Computed values

a mean-field microkinetic model on optB88-vdW//rev-vdW-DF2 (worse than guessing on published processes) run on iridium thermal ALD on the Ir(111) surface by alternating Ir(acac)(CO)2 and Zn(C2H5)2 pulses, doses: 10 Pa for 2 s then 100 Pa for 10 s, with 5 s purges, acac: acetylacetonate (remark: this model missed its lab check; the model has no sink for the precursor's carbon, so any that stays limits growth; no growth of Ir, with solid C favoured; that may be false, as this functional puts deposition too far uphill) finished: net Ir growth per cycle (100 °C) = 0.00 atoms/nm², net Ir growth per cycle (200 °C) = 0.00 atoms/nm²
a mean-field microkinetic model on optB88-vdW//rev-vdW-DF2 (worse than guessing on published processes) run on thermal ALD of IrSi on Si-terminated IrSi(011) (axes b < a < c) from Ir(EtCp)(cod), then SiHCl3, then H2, doses: 10 Pa for 2 s then 100 Pa for 10 s then 100 Pa for 10 s, with 5 s purges, cod: 1,5-cyclooctadiene (remark: this model missed its lab check; growth from the precursor alone may be false; the model has no sink for the precursor's carbon, so any that stays limits growth; some by-products' volatility is assumed; no growth of IrSi; that may be false, as this functional puts deposition too far uphill) finished: net Ir growth per cycle (100 °C) = 0.00 atoms/nm², net Si growth per cycle (100 °C) = 0.00 atoms/nm²